Calculated properties

1. Cmcm ZrSi(010) on Fm-3m NiO(100): r2SCAN+rVV10 (remark: this method failed a lab check: work of separation) W_sep 1.48 J/m²
2. Ti-terminated Ti3AlC2(0001) (312 MAX structure) covered by Pt(001): r2SCAN+rVV10 (remark: this method failed its lab check) W_sep 6.77 J/m², W_adh (upper limit 2 × metal surface energy) 5.00 J/m², wetting angle 0 °